Within r2SCAN+rVV10, rhombohedral InSe (R-3m, #166) is found to have a ΔE_f of -0.65 eV/atom. In the lab, InSe (rhombohedral, R3m) shows a formation enthalpy of -118 kJ/mol, or -0.6115 eV/atom (298 K).
hexagonal K2GeCl6 (P6_3mc, #186) was studied in DFT-r2SCAN, where its ΔE_f equals -1.58 eV/atom.